When orthorhombic ZrW₂C₂ (Immm) is calculated with HSE, the formation energy is -0.3 eV per atom. When Na3GaI4 (I4/mmm) is calculated with HSE, the formation energy is -1.2 eV per atom. When Hf2PdS6 (P-1) is calculated with MS-B86bl (remark: doubtful: it includes the strain energy of another functional's geometry), the formation energy is -1.0 eV per atom. When hexagonal AuZn₅ (P-62m) is calculated with GGA-PBEsol, the formation energy is -0.1 eV per atom. When ScFeO3 (R-3c) is calculated with DFT-LDA (remark: doubtful: it includes the strain energy of another functional's geometry), the formation energy is -2.7 eV per atom. We ran MACE-MPA-0 (machine-learned potential) on monoclinic Al₂STe₂ (C2/m) (remark: doubtful: it includes the strain energy of another functional's geometry) and found that its formation energy is -0.7 eV per atom. We ran HSE on Sr4PBiSe (I4mm) and found that its formation energy is -1.2 eV per atom. We ran MACE-MPA-0 (machine-learned potential) on monoclinic AgBi₃O₆ (P2/m) and found that its formation energy is -1.1 eV per atom. When triclinic Al₄S₄BrClI₂ (P1) is calculated with vdW-DF2, the formation energy is -1.3 eV per atom. When orthorhombic MgHg₃Se₃Te (Pmm2) is calculated with MACE-MPA-0 (machine-learned potential), the formation energy is -0.3 eV per atom. We ran TM on Ru2Ir4CoCu (C222) (remark: doubtful: it includes the strain energy of another functional's geometry) and found that its formation energy is 0.1 eV per atom. We ran HSE on hexagonal ReMoP₂ (P6₃/mmc) and found that its formation energy is -0.5 eV per atom. We ran WC on orthorhombic MgCdHgTe₃ (C222₁) (remark: doubtful: it includes the strain energy of another functional's geometry) and found that its formation energy is -0.4 eV per atom. We ran DFT-LDA on Ni2PdCuSn4 (P-3m1) (remark: doubtful: it includes the strain energy of another functional's geometry) and found that its formation energy is -0.3 eV per atom. We ran PET-MAD-S 1.6 (machine-learned potential) on tetragonal Ag₄AlSnSb₂ (P-4m2) and found that its formation energy is 0.2 eV per atom. When hexagonal CsLaTe₂ (P6₃/mmc) is calculated with r²SCAN, the formation energy is -1.8 eV per atom. When W2AlInS8 (C2/m) (C2/m order with 0% unlike pairs) is calculated with GGA-PBEsol, the formation energy is -0.6 eV per atom. We ran HSE on cubic TaFe₃ (Fm-3m) (remark: doubtful) and found that its formation energy is 0.1 eV per atom. We ran SCAN+rVV10 on Hf4Zr2GaBi2 (Amm2) and found that its formation energy is -0.5 eV per atom. When tetragonal Ni₃Mo₂Al (P4/mmm) is calculated with HSE, the formation energy is -0.1 eV per atom. We ran SCAN on trigonal MgTiF₆ (magnesium fluorotitanate) (P-31c) (remark: doubtful: it includes the strain energy of another functional's geometry) and found that its formation energy is -3.8 eV per atom. When hexagonal Sr₃Ta₂O₃S₄ (P6₃) is calculated with optB86b-vdW (remark: doubtful: it includes the strain energy of another functional's geometry), the formation energy is -2.3 eV per atom. We ran PET-OMat-S (machine-learned potential) on cubic Hf₄GaS₈ (F-43m) and found that its formation energy is -1.4 eV per atom. We ran r2SCAN+D3(BJ) on C2CdN2Se2 (P21/c) and found that its formation energy is 0.2 eV per atom.